According to hybrid DFT (HSE06), lanthanum tantalate [No. 61] (+1.2% biaxial strain in the (001) plane) has a calculated electronic band gap of 4.23 eV.
According to HSE12s+SOC, TaV7 [I4/mmm] (+3% shear strain between [001] and [100]) has a calculated electronic band gap of 0.00 eV.
According to DFT-LDA, CoNi2CuSn4 [No. 156] (+2.25% shear strain between [0001] and [11-20]) has a calculated electronic band gap of 0.00 eV.
According to hybrid DFT (HSE06), Pd5Cu3 [No. 123] (+2.25% shear strain between [100] and [001]) has a calculated electronic band gap of 0.00 eV.